Computed values

## MgRh2NiC [P4/mmm], -0.8% biaxial strain in the (110) plane
DFT-HSE06 results
minimum optical phonon frequency ω_min at the Γ point (imaginary modes negative): 120.0 1/cm

## Au4Sc [I4/m, No. 87]
DFT-HSE06 results
minimum optical phonon frequency ω_min at the Γ point (imaginary modes negative): 75.18 1/cm

## BeZnSeTe [R3m], +4.5% uniaxial strain along [1-100]
DFT-PBEsol results
minimum optical phonon frequency ω_min at the Γ point (imaginary modes negative): 59.52 1/cm

## PbBiVO5 [P-1]
DFT-PBEsol results
minimum optical phonon frequency ω_min at the Γ point (imaginary modes negative): 42.24 1/cm
ε∞ (isotropic average): 5.370
n∞ (orientational average): 2.317

## Cs2NaCaF6 [Fm-3m], at 6 GPa
DFT-r2SCAN results
minimum optical phonon frequency ω_min at the Γ point (imaginary modes negative): 74.65 1/cm

## YScO2S [P4mm]
DFT-PBEsol results
minimum optical phonon frequency ω_min at the Γ point (imaginary modes negative): 145.4 1/cm
ε∞ (isotropic average): 5.019
lattice thermal conductivity (κxx + κyy + κzz)/3 at 300 K: 13.99 W/m·K
lattice thermal conductivity κ⊥ (normal to c) at 300 K: 16.25 W/m·K
average lattice thermal conductivity of the isotopically pure crystal at 300 K: 14.02 W/m·K
n∞ (orientational average): 2.240

## RbLiSe [P4/nmm]
DFT-PBEsol results
minimum optical phonon frequency ω_min at the Γ point (imaginary modes negative): 68.37 1/cm
lattice thermal conductivity (κxx + κyy + κzz)/3 at 300 K: 1.999 W/m·K
lattice thermal conductivity κ⊥ (normal to c) at 300 K: 2.391 W/m·K
lattice thermal conductivity in the c direction at 300 K: 1.214 W/m·K
average lattice thermal conductivity of the isotopically pure crystal at 300 K: 2.052 W/m·K

## In4PAs2Sb [I-42m, No. 121]
PET-OMat-S (machine-learned potential) results
minimum optical phonon frequency ω_min at the Γ point (imaginary modes negative): 50.79 1/cm
lattice thermal conductivity (κxx + κyy + κzz)/3 at 300 K: 13.21 W/m·K
lattice thermal conductivity κ⊥ (normal to c) at 300 K: 13.50 W/m·K
lattice thermal conductivity in the c direction at 300 K: 12.63 W/m·K
average lattice thermal conductivity of the isotopically pure crystal at 300 K: 13.25 W/m·K

## 2H graphite (C), +1.2% [11-20]/[0001] shear strain
rVV10 results
minimum optical phonon frequency ω_min at the Γ point (imaginary modes negative): 44.69 1/cm

## AlGaBaSe4 [P4/nbm, No. 125]
rVV10 results
minimum optical phonon frequency ω_min at the Γ point (imaginary modes negative): 29.81 1/cm

## AgLi5 [P-62m, No. 189]
DFT-PBEsol results
minimum optical phonon frequency ω_min at the Γ point (imaginary modes negative): 115.6 1/cm

## V4Nb [R-3m], at 12 GPa
DFT-HSE06 results
minimum optical phonon frequency ω_min at the Γ point (imaginary modes negative): 172.7 1/cm